Simulation summary

- Ru3Ir2NiAl2 (110) in P4/mmm, thickness t = 5.8 Å: optB88-vdW D(E) averaged from about 0.2 eV below to about 0.2 eV above E_F 1.124 states/eV per atom
- Zr2PdGa in P4/mmm: r2SCAN+SOC average volume per atom 18 Å3/atom
- CsAgBiCl6 (100) in C2, thickness t = 10.7 Å: r2SCAN+rVV10 specific surface energy 0.2 J m-2
- SrInN in P4/nmm, (100) surface, 3.8 Å film: r2SCAN+D3(BJ)-ATM calculated E_g 0.9 eV
- cinnabar CdTe, substitutional Ni on the Cd site, Ni doping level: 16.7%: DFT-r2SCAN (remark: doubtful) total spin moment m_s of the cell 1.999 μB, maximum local spin moment 1.345 μB
- Cs2RbScF6 (110) in Fm-3m, thickness t = 13.2 Å: DFT-r2SCAN CBM depth below vacuum 1.0 eV
- CdZn7SeTe7 in Pm, neutral Te vacancy (site 1 of 7), supercell size: 32 atoms, reference: pure elements: SG4 (remark: doubtful: it includes the strain energy of another functional's geometry) formation enthalpy 3.4 eV
- TiTa2AlC2 in P63/mmc: BEEF-vdW D(E) averaged from about 0.4 eV below to about 0.4 eV above E_F 0.287 states/eV per atom
- corundum-type V2O3 in R-3c, (10-11) surface, 7.9 Å film: DFT-HSE06 (remark: doubtful) valence band maximum below the vacuum level 4.2 eV
- Ag2SiTe3 (010) in Cmc21, thickness t = 3.8 Å: WC calculated E_g 1.3 eV
- Fe2CoPtNi2 in P4mm, (110) surface, 3.6 Å film: DFT-PBEsol D(E) averaged from about 0.2 eV below to about 0.2 eV above E_F 1.144 states/eV per atom, spin polarization near the Fermi level -57.42 %, maximum local spin moment 2.933 μB
- ScTiIrCo in F-43m, neutral antisite Sc on the Ir sublattice, supercell size: 32 atoms, reference: pure elements: DFT-r2SCAN (remark: doubtful) formation enthalpy 3.9 eV
- RuIr3 in P63/mmc, substitutional Pd on the Ir site, substitution level 1/18: DFT-PBEsol substitution energy 0.5 eV
- GeSb4Se7 in P-3m1, substitutional Cl on the Se site (site 3 of 4), substitution level 1/28: r2SCAN+rVV10 (remark: doubtful: the moment doesn't fit the electron count, so bands are partly filled on this k-mesh) calculated E_gap (HOMO-LUMO) 0.000 eV
- SrCa5Se6 in C2/m: PET-OMat-S+D3(BJ) (machine-learned potential) B_0 49 GPa
- Ba2Sr4Te5S in P-1: HSE12s directional harmonic mean hole mass ⟨1/m_h*⟩⁻¹ 0.412 mₑ, G_Hill 21.52 GPa, E_VRH 53.53 GPa, highest zone-center phonon frequency of the computed cell 184.0 1/cm, formation energy referenced to the C2/c phases of BaSr2S3 and BaSr2Te3 26.96 meV/atom, Voigt-Reuss-Hill Poisson ratio ν_VRH 0.243